Crystal	System	Theory	Remark	Result
clean Ru(0001)	reaction Ru(tmm)(CO)3 → Ru(tmm)(CO)2* + CO* (Ru(tmm)(CO)3 = tricarbonyl(trimethylenemethane)ruthenium) at a full inhibitor layer of butanoic acid (bound by nPrCOOH → C4H7O2* + ½ H2; 6.3 per nm²), 1.57 nm² surface unit cell, gas-phase pressure of 10 Pa	transition-state theory on r2SCAN+rVV10	not checked against measurements; a surface atom is drawn up, over an unknown barrier; from a constrained structure, not a true saddle; the final products' energy is unknown; the inhibitors move aside, over an unknown barrier; the top may be a constrained point on the way into the layer; with estimated vibrations	log10 of the net rate per site in s⁻¹ at 150 °C, ignoring competing reactions -80.9; log10 of the net rate per site in s⁻¹ at 250 °C, ignoring competing reactions -65.7; log10 of the net rate per site in s⁻¹ at 350 °C, ignoring competing reactions -55.3
a-HfO2 (6.7 OH/nm²)	reaction O-[C4H12NSi]* + HfI4 → O-HfI3* + [C4H12NSi]I at a full inhibitor layer of bis(dimethylamino)dimethylsilane (bound by SiMe2(NMe2)2 + H* → SiC4H12N* + C2H7N; 1.7 per nm²), less one molecule per cell,, 1.19 nm² surface unit cell, gas-phase pressure of 10 Pa	transition-state theory on rev-vdW-DF2//r2SCAN+rVV10	not checked against measurements; one patch of a glass that a learned potential made; with estimated vibrations	log10 of the net rate per site in s⁻¹ at 150 °C, ignoring competing reactions -5.8; log10 of the net rate per site in s⁻¹ at 250 °C, ignoring competing reactions -5.1; log10 of the net rate per site in s⁻¹ at 350 °C, ignoring competing reactions -4.6
a-SiO2 (4.1 OH/nm²)	reaction O-H* + AlHMe2 → O-AlHMe* + CH4 (AlHMe2 = hydridodimethylaluminium), 1.45 nm² surface unit cell, gas-phase pressure of 10 Pa	transition-state theory on r2SCAN+rVV10	this method missed its lab check on sticking probabilities; one patch of a glass that a learned potential made; the slab has a lower form	log10 of the net rate per site in s⁻¹ at 150 °C, ignoring competing reactions 4.5; log10 of the net rate per site in s⁻¹ at 250 °C, ignoring competing reactions 4.5; log10 of the net rate per site in s⁻¹ at 350 °C, ignoring competing reactions 4.4; log10 of the net rate per site in s⁻¹ at 450 °C, ignoring competing reactions 4.4
bare (100) face of TiN	reaction Ru(EtCp)(NC4H4) → Ru(EtCp)* + NC4H4* (Ru(EtCp)(NC4H4) = (ethylcyclopentadienyl)(pyrrolyl)ruthenium) at a full inhibitor layer of butanethiol (bound by BuSH → C4H9S* + ½ H2; 5.6 per nm²), 1.78 nm² surface unit cell, gas-phase pressure of 10 Pa	transition-state theory on r2SCAN+rVV10	not checked against measurements; from a constrained structure, not a true saddle; its electronic state is in doubt; the final products' energy is unknown; the inhibitors move aside, over an unknown barrier; the reference layer relaxed to a lower form; with estimated vibrations	log10 of the net rate per site in s⁻¹ at 150 °C, ignoring competing reactions -79.8; log10 of the net rate per site in s⁻¹ at 250 °C, ignoring competing reactions -64.8; log10 of the net rate per site in s⁻¹ at 350 °C, ignoring competing reactions -54.6
clean Cu(111)	reaction Ru(tmm)(CO)3 → Ru(tmm)(CO)2* + CO* (Ru(tmm)(CO)3 = tricarbonyl(trimethylenemethane)ruthenium) at a full inhibitor layer of hexanethiol (bound by HexSH → C6H13S* + ½ H2; 6.1 per nm²), 1.48 nm² surface unit cell, gas-phase pressure of 10 Pa	transition-state theory on r2SCAN+rVV10	not checked against measurements; a surface atom is drawn up, over an unknown barrier; from a constrained structure, not a true saddle; the final products' energy is unknown; with estimated vibrations	log10 of the net rate per site in s⁻¹ at 150 °C, ignoring competing reactions -100.4; log10 of the net rate per site in s⁻¹ at 250 °C, ignoring competing reactions -81.4; log10 of the net rate per site in s⁻¹ at 350 °C, ignoring competing reactions -68.5
clean Mo(110)	reaction MoF6 → MoF4* + F* + F* at a full inhibitor layer of butanal (bound by butanal → C4H7O* + ½ H2; 5.9 per nm²), less one molecule per cell,, 1.54 nm² surface unit cell, gas-phase pressure of 10 Pa	transition-state theory on optB88-vdW//r2SCAN+rVV10	not checked against measurements; from a constrained structure, not a true saddle; the adsorbed precursor is ionized, so this holds only at about one per cell; the inhibitors move aside, over an unknown barrier; the rate leaves out the wait in a deeper state, so may be far too fast; the top may be a constrained point on the way into the layer; with estimated vibrations	log10 of the net rate per site in s⁻¹ at 250 °C, ignoring competing reactions 4.2; log10 of the net rate per site in s⁻¹ at 400 °C, ignoring competing reactions 4.1; log10 of the net rate per site in s⁻¹ at 550 °C, ignoring competing reactions 3.7
clean W(110)	reaction MoF6 → MoF5* + F* at a full inhibitor layer of aniline (bound by aniline → C6H6N* + ½ H2; 2.7 per nm²), 1.48 nm² surface unit cell, gas-phase pressure of 10 Pa	transition-state theory on optB88-vdW//r2SCAN+rVV10	not checked against measurements; from a constrained structure, not a true saddle; the product can fall back, so it assumes a further step that takes 1 s; with estimated vibrations	log10 of the net rate per site in s⁻¹ at 250 °C, ignoring competing reactions 0.6; log10 of the net rate per site in s⁻¹ at 400 °C, ignoring competing reactions 0.5; log10 of the net rate per site in s⁻¹ at 550 °C, ignoring competing reactions 0.1
amorphous Al2O3 with 7.2 F per nm²	reaction Ru(tmm)(CO)3 → Ru(tmm)(CO)2* + CO (Ru(tmm)(CO)3 = tricarbonyl(trimethylenemethane)ruthenium) at a full inhibitor layer of aniline (bound by aniline → aniline*; 0.9 per nm²), 1.11 nm² cell, gas at 10 Pa	transition-state theory on HSE06-D3(BJ)//r2SCAN+rVV10	not checked against measurements; an unconfirmed saddle; one patch of a glass that a learned potential made; the slab has a lower form; with estimated vibrations	log10 of the net rate per site in s⁻¹ at 150 °C, ignoring competing reactions -15.2; log10 of the net rate per site in s⁻¹ at 250 °C, ignoring competing reactions -12.5; log10 of the net rate per site in s⁻¹ at 350 °C, ignoring competing reactions -10.6
H/Si0.5Ge0.5(100)-(2×1) (two H per dimer, one on each atom)	reaction Ge-H* + Si3H8 → Ge-SiH(SiH3)2* + H2, 1.22 nm² surface unit cell, gas-phase pressure of 10 Pa	transition-state theory on rev-vdW-DF2//r2SCAN+rVV10	this method missed its lab check on sticking probabilities; one random arrangement of the alloy	log10 of the net rate per site in s⁻¹ at 150 °C, ignoring competing reactions -15.1; log10 of the net rate per site in s⁻¹ at 250 °C, ignoring competing reactions -12.3; log10 of the net rate per site in s⁻¹ at 350 °C, ignoring competing reactions -10.3; log10 of the net rate per site in s⁻¹ at 450 °C, ignoring competing reactions -8.9
adsorbate-free (010) face of NiSi (Miller indices referred to the Pnma cell with b shortest)	reaction [C4H9S]* + Ru(EtCp)2 → EtCp* + [C4H9S]Ru(EtCp) (Ru(EtCp)2 = bis(ethylcyclopentadienyl)ruthenium) at a full inhibitor layer of butanethiol (bound by BuSH → C4H9S* + H*; 4.4 per nm²), less one molecule per cell,, 1.13 nm² surface unit cell, gas-phase pressure of 10 Pa	transition-state theory on optB88-vdW//r2SCAN+rVV10	not checked against measurements; from a constrained structure, not a true saddle; the reference layer relaxed to a lower form; the slab has a lower form; with estimated vibrations	log10 of the net rate per site in s⁻¹ at 150 °C, ignoring competing reactions -33.2; log10 of the net rate per site in s⁻¹ at 250 °C, ignoring competing reactions -27.1; log10 of the net rate per site in s⁻¹ at 350 °C, ignoring competing reactions -23.0
disordered RuO2 layer on Ru(0001), with 3.8 OH per nm² (a model of ruthenium's native oxide)	reaction O-H* + Mo(NtBu)2(NMe2)2 → O-Mo(NtBu)(NHtBu)(NMe2)2* (Mo(NtBu)2(NMe2)2 = bis(tert-butylimido)bis(dimethylamido)molybdenum), 1.57 nm² cell, gas at 10 Pa	transition-state theory on optB88-vdW//r2SCAN+rVV10	r2SCAN+rVV10 missed its lab check on sticking probabilities; a structure isn't fully relaxed; includes a change of the surface's moments; its electronic state is in doubt; one patch of a glass that a learned potential made; the product can fall back, so it assumes a further step that takes 1 s; with estimated vibrations	log10 of the net rate per site in s⁻¹ at 150 °C, ignoring competing reactions -5.3; log10 of the net rate per site in s⁻¹ at 250 °C, ignoring competing reactions -4.4; log10 of the net rate per site in s⁻¹ at 350 °C, ignoring competing reactions -3.7; log10 of the net rate per site in s⁻¹ at 450 °C, ignoring competing reactions -3.3
bare NiAl(110)	reaction Ru(EtCp)2 → C14H17Ru* + H* (by C-H scission; Ru(EtCp)2 = bis(ethylcyclopentadienyl)ruthenium) at a full inhibitor layer of butanethiol (bound by BuSH → C4H9S* + ½ H2; 6.5 per nm²), 0.92 nm² cell, gas at 10 Pa	transition-state theory on rev-vdW-DF2//r2SCAN+rVV10	not checked against measurements; a surface atom is drawn up, over an unknown barrier; an inhibitor lifts off the surface, over an unknown barrier; crowded by its periodic images; from a constrained structure, not a true saddle; includes a rearrangement of the surface; its electronic state is in doubt; the final products' energy is unknown; with estimated vibrations	log10 of the net rate per site in s⁻¹ at 150 °C, ignoring competing reactions -31.9; log10 of the net rate per site in s⁻¹ at 250 °C, ignoring competing reactions -25.9; log10 of the net rate per site in s⁻¹ at 350 °C, ignoring competing reactions -21.7
a-Ta2O5 (4.7 OH/nm²)	reaction O-H* + Ru(PhEt)(Et-chd) → O-Ru(PhEt)(Et-chd·H)* (Ru(PhEt)(Et-chd) = (1-ethyl-1,4-cyclohexadiene)(ethylbenzene)ruthenium), 1.27 nm² surface unit cell, gas-phase pressure of 10 Pa	transition-state theory on r2SCAN+rVV10	this method missed its lab check on sticking probabilities; a lower path may exist; a structure isn't fully relaxed; one patch of a glass that a learned potential made; the path runs on past a lower product; the product can fall back, so it assumes a further step that takes 1 s; the slab has a lower form	log10 of the net rate per site in s⁻¹ at 150 °C, ignoring competing reactions -7.5; log10 of the net rate per site in s⁻¹ at 250 °C, ignoring competing reactions -7.8; log10 of the net rate per site in s⁻¹ at 350 °C, ignoring competing reactions -9.2; log10 of the net rate per site in s⁻¹ at 450 °C, ignoring competing reactions -10.2